Task: estimate the r²SCAN result for PdBe12 [I4/mmm] (remark: metallic, and in good metals electrons carry most of the heat).
Answer: bulk-to-shear modulus ratio 1.66, P-wave velocity V_P 8.49 km s⁻¹, transverse sound velocity 4.91 km s⁻¹, average elastic wave velocity v_m 5.45 km s⁻¹, Debye characteristic temperature 796 K and minimum lattice thermal conductivity 2.5 W/(m·K)

Q: What does r2SCAN+rVV10 give for Cs3KTl2H6 [P-3m1]?
A: The bulk-to-shear modulus ratio is 1.33, the P-wave velocity V_P is 2.53 km s⁻¹, the transverse sound velocity is 1.55 km s⁻¹, the average elastic wave velocity v_m is 1.71 km s⁻¹, the Debye characteristic temperature is 175 K and the minimum lattice thermal conductivity is 0.37 W/(m·K).

Q: What does r2SCAN+rVV10 give for C20H18Fe3N4O18 [P-1]?
A: The bulk-to-shear modulus ratio is 2.25, the P-wave velocity V_P is 5.58 km s⁻¹, the transverse sound velocity is 2.95 km s⁻¹, the average elastic wave velocity v_m is 3.30 km s⁻¹, the Debye characteristic temperature is 474 K and the minimum lattice thermal conductivity is 1.5 W/(m·K).

Task: estimate the r²SCAN result for Cu6TaNbS8 [P-4m2].
Answer: bulk-to-shear modulus ratio 1.57, P-wave velocity V_P 4.16 km s⁻¹, transverse sound velocity 2.44 km s⁻¹, average elastic wave velocity v_m 2.70 km s⁻¹, Debye characteristic temperature 293 K and minimum lattice thermal conductivity 0.67 W/(m·K)

Q: What does r2SCAN+rVV10 give for ZrTeSe4 [P2/m]?
A: The bulk-to-shear modulus ratio is 1.55, the P-wave velocity V_P is 3.28 km s⁻¹, the transverse sound velocity is 1.93 km s⁻¹, the average elastic wave velocity v_m is 2.14 km s⁻¹, the Debye characteristic temperature is 212 K and the minimum lattice thermal conductivity is 0.44 W/(m·K).

Q: What does r²SCAN give for GdTiGe [P4/nmm] (remark: metallic, and in good metals electrons carry most of the heat)?
A: The bulk-to-shear modulus ratio is 1.49, the P-wave velocity V_P is 4.79 km s⁻¹, the transverse sound velocity is 2.85 km s⁻¹, the average elastic wave velocity v_m is 3.15 km s⁻¹, the Debye characteristic temperature is 338 K and the minimum lattice thermal conductivity is 0.76 W/(m·K).

Q: What does r²SCAN give for Ti3MnCo4 [R-3m] (remark: metallic, and in good metals electrons carry most of the heat)?
A: The bulk-to-shear modulus ratio is 1.68, the P-wave velocity V_P is 6.51 km s⁻¹, the transverse sound velocity is 3.75 km s⁻¹, the average elastic wave velocity v_m is 4.16 km s⁻¹, the Debye characteristic temperature is 528 K and the minimum lattice thermal conductivity is 1.4 W/(m·K).

Q: What does r²SCAN give for PtCu2Au [Cmmm] (remark: metallic, and in good metals electrons carry most of the heat)?
A: The bulk-to-shear modulus ratio is 3.21, the P-wave velocity V_P is 4.15 km s⁻¹, the transverse sound velocity is 1.95 km s⁻¹, the average elastic wave velocity v_m is 2.19 km s⁻¹, the Debye characteristic temperature is 271 K and the minimum lattice thermal conductivity is 0.77 W/(m·K).

Q: What does r2SCAN+U give for NaFeMo2O8 [C2/c]?
A: The bulk-to-shear modulus ratio is 1.84, the P-wave velocity V_P is 4.24 km s⁻¹, the transverse sound velocity is 2.38 km s⁻¹, the average elastic wave velocity v_m is 2.65 km s⁻¹, the Debye characteristic temperature is 321 K and the minimum lattice thermal conductivity is 0.83 W/(m·K).

Q: What does r2SCAN+U give for BaNiB2O5 [P1]?
A: The bulk-to-shear modulus ratio is 2.25, the P-wave velocity V_P is 4.66 km s⁻¹, the transverse sound velocity is 2.46 km s⁻¹, the average elastic wave velocity v_m is 2.76 km s⁻¹, the Debye characteristic temperature is 348 K and the minimum lattice thermal conductivity is 0.96 W/(m·K).

Q: What does r²SCAN give for SrIrO3 [Cmcm]?
A: The bulk-to-shear modulus ratio is 2.05, the P-wave velocity V_P is 5.67 km s⁻¹, the transverse sound velocity is 3.08 km s⁻¹, the average elastic wave velocity v_m is 3.44 km s⁻¹, the Debye characteristic temperature is 443 K and the minimum lattice thermal conductivity is 1.2 W/(m·K).

Q: What does r²SCAN give for NaPrP2S6 [P21/c]?
A: The bulk-to-shear modulus ratio is 2.11, the P-wave velocity V_P is 3.98 km s⁻¹, the transverse sound velocity is 2.15 km s⁻¹, the average elastic wave velocity v_m is 2.39 km s⁻¹, the Debye characteristic temperature is 251 K and the minimum lattice thermal conductivity is 0.57 W/(m·K).

Q: What does r²SCAN give for KBi2CuS4 [Cmc21]?
A: The bulk-to-shear modulus ratio is 1.49, the P-wave velocity V_P is 3.24 km s⁻¹, the transverse sound velocity is 1.93 km s⁻¹, the average elastic wave velocity v_m is 2.14 km s⁻¹, the Debye characteristic temperature is 218 K and the minimum lattice thermal conductivity is 0.46 W/(m·K).

Task: estimate the r²SCAN result for RbAu [Pm-3m].
Answer: bulk-to-shear modulus ratio 1.75, P-wave velocity V_P 2.04 km s⁻¹, transverse sound velocity 1.16 km s⁻¹, average elastic wave velocity v_m 1.29 km s⁻¹, Debye characteristic temperature 118 K and minimum lattice thermal conductivity 0.23 W/(m·K)

Q: What does r²SCAN give for Zr2TiNi3PdAs4 [Pm] (remark: metallic, and in good metals electrons carry most of the heat)?
A: The bulk-to-shear modulus ratio is 2.34, the P-wave velocity V_P is 5.41 km s⁻¹, the transverse sound velocity is 2.82 km s⁻¹, the average elastic wave velocity v_m is 3.16 km s⁻¹, the Debye characteristic temperature is 371 K and the minimum lattice thermal conductivity is 0.96 W/(m·K).

Task: estimate the r²SCAN result for Ba2Mg3Pd2 [C2/m] (remark: metallic, and in good metals electrons carry most of the heat).
Answer: bulk-to-shear modulus ratio 2.06, P-wave velocity V_P 3.48 km s⁻¹, transverse sound velocity 1.89 km s⁻¹, average elastic wave velocity v_m 2.11 km s⁻¹, Debye characteristic temperature 208 K and minimum lattice thermal conductivity 0.44 W/(m·K)